Calculated properties

molybdenum chromium carbide (MoCrC2) (P-3m1), (10-10) face, t_film = 4.9 Å by GGA-PBEsol (remark: doubtful) → surface energy σ 2.54 J/m²